Simulation summary

## W2Mo (Fmmm)
rSCAN results
density of states within about 0.2 eV of the Fermi energy: 0.468 states/eV per atom